DFT results

α-cristobalite SiO2(101) surface with 4.9 single silanols/nm², etch step (*O)3TiF + HF(g) → (*O)2TiF2···*OH (HF adding across the Ti-O back bond; Ti in place of the reacting Si atom), 1.63 nm² cell / HSE06-D3(BJ)//r2SCAN+rVV10 with a CCSD(T) cluster correction (remark: not checked against measurements) / adsorption energy ΔE_ads of the unreacted species (more negative = more strongly bound) -0.38 eV / product energy relative to the separated reactants -0.42 eV